First-principles data

r²SCAN gives 1L CuInP2Se6 (CuInP2S6 prototype) (-1% in-plane biaxial strain, coherent polarization reversal, lattice parameters held fixed) (remark: not checked against measurements) a polarization switching barrier of 134.12 meV per 10-atom cell.